First-principles data

At the r2SCAN+rVV10 level, an S atom (bonded to 3 Ir of the surface) of reacted H2S (split into S (on Ir) and 2 × H (on Ir)) on bare (111)-oriented iridium surface (coverage 0.98 per nm²) (remark: other products may be lower) shows a shortest S(adsorbate)–Ir(surface) bond length of 2.27 Å, a longest S–Ir bond length to the surface of 2.29 Å and a vertical position with respect to the top non-H surface atom prior to adsorption of 1.7 Å.